DFT results

Crystal & Space group & System & Theory & Result \\
\hline
Cu2Pd5 & C2/m & on the lattice of Pt2Pd5 & DFT (r2SCAN) & density of states within about 0.2 eV of the Fermi energy 1.211 states/eV per atom \\
Rh3Co5 & I-4m2 & - & rMS-RPBEl & density of states within about 0.2 eV of the Fermi energy 0.975 states/eV per atom; spin polarization near the Fermi level -27.87 %; maximum spin magnetic moment on a single atom 2.020 μ_B \\